r2SCAN+rVV10 run on monoclinic InVO4 [C2/m], Hf substituting for V (site 1 of 2), 1 in 4 finished: total magnetic moment per cell = 1 μ_B, largest on-site spin moment = 0.478 μ_B
PET-OMat-S+D3(BJ) (machine-learned potential) run on CdPSe2S [C2/m] (remark: without LO-TO splitting) finished: highest phonon wavenumber at q = 0 (without LO–TO splitting) = 541 cm^-1
optB88-vdW run on La7Pt28Al19Sn2 [P-1], middle pair finished: DOS near EF (about ±0.4 eV) = 0.310 states/eV per atom
HSE06 run on ordered Hf0.5Zr1.5Al [No. 164] finished: average volume per atom = 20.4 Å³ per atom
HSE06 run on Ti5In6 [No. 12], vanadium incorporated on the Ti sublattice (site 2 of 3), on 1 of 15 sublattice sites finished: DOS near EF (about ±0.4 eV) = 0.370 states/eV per atom, spin polarization P close to the Fermi level = -3.79 %, largest on-site spin moment = 2.759 μ_B
r2SCAN run on TiPd2In [P63/mmc], (10-10) surface, 3.8 Å film finished: calculated bandgap energy = 0.00 eV
PBEsol run on Sc2AlNbO7 [Cm], (010) surface, 4.4 Å film finished: ionisation energy = 5.61 eV
vdW-DF run on Pd3Sb2S2 [No. 199], neutral B interstitial, 28 atoms per supercell, pure elements as reference (remark: doubtful: it includes the strain energy of another functional's geometry) finished: energy of formation = 2.14 eV
r2SCAN run on Ba6ScPbO2 [Fm-3m] finished: heat of formation = -1.18 eV atom⁻¹
r2SCAN run on Ga4Al4PAs7 [No. 146], Sn incorporated on the Al sublattice (site 2 of 2), on 1 of 8 sublattice sites finished: lattice constant a = 9.901 Å, cell length c = 11.95 Å, doped-site bond distance d_avg, averaged over the 4 nearest neighbours = 2.694 Å, lattice volume change on a per-atom basis = 1.613 %
r2SCAN+D3(BJ) run on Al7P2As3Sb2 [No. 160], neutral Al vacancy (site 4 of 7), supercell of 56 atoms (remark: doubtful: the moment doesn't fit the electron count, so bands are partly filled on this k-mesh) finished: total magnetic moment per cell = 1.518 μ_B, largest on-site spin moment = 0.227 μ_B
r2SCAN+SOC run on AgCu19 [No. 2], neutral Cu vacancy (site 9 of 10), supercell of 40 atoms finished: DOS near EF (about ±0.4 eV) = 0.287 states/eV per atom
DD-PBE0 run on Y2SSeH2 [P-3m1] finished: calculated largest spacing between adjacent energy levels near the Fermi level = 2.759 eV, calculated energy gap between occupied and unoccupied states = 2.759 eV
HSE06 run on Ta2Nb4As3P3 [No. 5], neutral P-on-Nb antisite defect (site 3 of 3), 36 atoms per supercell, pure elements as reference (remark: doubtful: it includes the strain energy of another functional's geometry) finished: energy of formation = 4.43 eV
HSEsol run on RuCo2CuAl4 [R-3m] finished: DOS near EF (about ±0.4 eV) = 0.460 states/eV per atom
r2SCAN run on NaHClBr [No. 8] finished: hole effective mass (harmonic mean over directions) = 1.875 m₀
PET-OMat-S (machine-learned potential) run on V6MnIn [Pm-3], neutral V vacancy, 32-atom cell, from the pure elements finished: energy of formation = 2.33 eV
PBEsol run on MoRh7 [No. 225], neutral Rh-on-Mo antisite defect, supercell of 32 atoms finished: DOS near EF (about ±0.4 eV) = 1.197 states/eV per atom
PBEsol run on AlGaGeO5 [No. 36] finished: heat of formation = -2.22 eV atom⁻¹
PBEsol run on ZrTi3Nb3 [No. 11], (100)-oriented surface, 13.3 Å thick film finished: surface energy per unit area = 2.18 J m⁻²
r2SCAN run on ScTiSnN [No. 164], O incorporated on the N sublattice (next to 6 Ti), on 1 of 8 sublattice sites finished: DOS near EF (about ±0.4 eV) = 0.488 states/eV per atom
r2SCAN+rVV10 run on LaCoC [No. 14], (010)-oriented surface, 6.2 Å thick film finished: surface energy per unit area = 1.59 J m⁻²
r2SCAN run on Y3Cu2Zn4 [No. 12], (001)-oriented surface, 15.1 Å thick film finished: surface energy per unit area = 1.06 J m⁻²
PBEsol run on Mg4Pd2GaAl [No. 187], (11-20)-oriented surface, 4.4 Å thick film finished: work function = 3.87 eV
LDA run on V2Pt2SSe7 [No. 6] finished: DOS near EF (about ±0.4 eV) = 0.527 states/eV per atom, spin polarization P close to the Fermi level = 37.83 %, largest on-site spin moment = 0.867 μ_B
HISS run on LuBiO4 [No. 13], (010)-oriented surface, 10.8 Å thick film (remark: doubtful: the cells may differ in a second way, such as a distortion that only some of them made, so their differences needn't come from the stated change) finished: ionisation energy = 8.84 eV
r2SCAN run on FeGa3 [P42/mnm], Rh substituting for Ga (2-fold site), 1 in 24 (remark: doubtful: the moment doesn't fit the electron count, so bands are partly filled on this k-mesh) finished: total magnetic moment per cell = 2.665 μ_B, largest on-site spin moment = 1.466 μ_B
MS1 run on ordered Ba0.5Sr0.5Al [No. 63], (110)-oriented surface, 8.8 Å thick film finished: work function = 2.65 eV
MEAM (force field) run on VPd [P4/mmm], (110) surface, 7.5 Å film finished: surface energy per unit area = 2.40 J m⁻²
HSE06 run on TiNbPdZn [No. 99], (110)-oriented surface, 4.0 Å thick film (remark: doubtful: it includes the strain energy of another functional's geometry) finished: surface energy per unit area = 1.79 J m⁻²
PBEsol run on MgLaPd2Ge2, thin (10-10)-oriented layer, with a thickness of about 8 Å, orientation given in the ordered crystal's own axes finished: work function = 4.56 eV
BEEF-vdW run on Pt5Ag [No. 65] finished: DOS near EF (about ±0.2 eV) = 1.121 states/eV per atom